Simulation summary

Formula	Case	Functional	Remark	Molecular adsorption energy (negative if bound) [eV]
amorphous Si3N4 with 4.3 NH2 and 4.3 NH per nm²	tetrakis(tert-butoxo)hafnium adsorbed on a full inhibitor layer of acetylacetone (enol) (bound by Hacac + NH2* → C5H7O2* + NH3; 3.4 per nm²), 1.16 nm² cell	ωB97M-V//r²SCAN+rVV10	not checked against measurements; crowded by its periodic images; one patch of a glass that a learned potential made; the slab has a lower form	-1.16
amorphous SiO2 with 4.1 OH per nm²	bis(ethylcyclopentadienyl)ruthenium adsorbed on a full inhibitor layer of (diethylamino)trimethylsilane (bound by SiMe3(NEt2) + H* → SiC3H9* + C4H11N; 2.8 per nm²), 1.45 nm² cell	rev-vdW-DF2//r²SCAN+rVV10	not checked against measurements; one patch of a glass that a learned potential made; the slab has a lower form	-0.53
clean Cu(111) surface	bis(ethylcyclopentadienyl)ruthenium adsorbed on a full inhibitor layer of methanesulfonic acid (bound by MeSO3H → CH3SO3* + ½ H2; 5.4 per nm²), less one molecule per cell,, 1.48 nm² periodic slab model	rev-vdW-DF2//r²SCAN+rVV10	not checked against measurements; the reference layer relaxed to a lower form	-0.72
clean W(110) surface	tetrakis(dimethylamido)hafnium adsorbed on a full inhibitor layer of (dimethylamino)trimethylsilane (bound by SiMe3(NMe2) → SiC5H14N* + ½ H2; 2.0 per nm²), 1.48 nm² periodic slab model	rev-vdW-DF2//r²SCAN+rVV10	not checked against measurements	-0.57
clean Ru(0001) surface	H2O adsorbed on a full inhibitor layer of butanal (bound by butanal → C4H7O* + ½ H2; 3.8 per nm²), 1.57 nm² periodic slab model	rev-vdW-DF2//r²SCAN+rVV10	r2SCAN+rVV10 missed its lab check on layers' densities and losses; includes a rearrangement of the surface	-0.36